DFT results

gas-phase dissociative electron attachment e⁻ + Mo(CO)4(NMe3) → Mo(CO)3(NMe3)⁻ + CO by B2GP-PLYP-D3(BJ)//ωB97X-D3(BJ) (remark: not checked against measurements) -> 0 K thermochemical threshold energy 0.87 eV